First-principles data

Within r²SCAN, the (0001) surface plane of Y-Zn compound YZn₂ in P6/mmm, hexagonal is found to have a surface energy of 1.26 J m⁻².

Within r²SCAN+rVV10, the (013) surface plane of Ba₃Sn(PF₆)₈ in Amm2, orthorhombic (remark: perhaps lowered by a distortion) is found to have a surface energy of 0.27 J m⁻².

The (210) surface plane of cadmium beryllium telluride (CdBe₃Te₄) in Pmn2₁, orthorhombic was studied in r²SCAN+rVV10, where its VBM depth below vacuum equals 5.50 eV.

Within r²SCAN+U+rVV10, a neutral vacant Mo site (Va_Mo) in MoSiO₂(PO₄) in P2₁/c, monoclinic is found to have a vacancy-induced Δμ_tot of 0.00 Bohr magnetons.

Within r²SCAN, carborundum (SiC) in Pbca, orthorhombic is found to have a modulus of rigidity (G) of 163 GPa and an elastic modulus (E) of 389 GPa. In experiments on SiC (hexagonal, P63mc), the Young's modulus is 400 GPa. In experiments on SiC (phase not stated), the shear modulus is 181 GPa (ceramic, 99.99% pure).

Sr₇H₁₂Br₂ in P-6, hexagonal was studied in HSE06, where its computed minimum direct energy gap equals 4.94 eV and its computed electronic band gap Eg with SOC included equals 4.75 eV.

Within r²SCAN, Sc₆B₈NF in P3m1, trigonal is found to have an E_form of -1.28 eV atom⁻¹.

Within r²SCAN, Ti2BC in P21/m is found to have a bulk modulus B0 of 204 GPa.

magnesium cadmium zinc arsenide (MgCdZnAs₂) in P2₁/m, monoclinic was studied in r²SCAN, where its magnetic moment equals 0.00 Bohr magnetons per atom.

Within r²SCAN+rVV10, the (001) surface of Rb4CaY2HfO8 in Cmce is found to have an E_vac − E_VBM (semilocal DFT) of 1.47 eV and an E_vac − E_CBM (semilocal DFT) of -2.65 eV.

orthorhombic SBT in Cmc2₁, orthorhombic was studied in G0W0 with spin-orbit coupling, where its computed bandgap energy equals 4.17 eV. When SrBi2Ta2O9 (Cmc21) is measured, the band gap is 3.94 eV (photoconductivity).

ordered MgSe₁.₅S₀.₅ in R-3, rhombohedral was studied in SCAN, where its ρ equals 4.08 g/cc.

Cs₃Cu₆Ti₂ReTe₄Se₈ in P1, triclinic was studied in r²SCANh, where its magnetic moment equals 0.00 Bohr magnetons per atom.

bismuth chromium oxide (Bi₂Cr₅O₁₈) in C2, monoclinic was studied in r²SCAN+rVV10, where its average volume per atom equals 15.0 Å^3/atom.

NaCdInI2Br2 in Pnma was studied in r²SCAN, where its E_form equals -1.01 eV atom⁻¹.

Within r²SCAN, ordered CsBa₀.₅Ca₀.₅H₃ in Fm-3m, cubic is found to have a ρ of 3.24 g/cc, an energy above the convex hull of competing phases of 44 meV per atom and an E_coh of 2.41 eV atom⁻¹.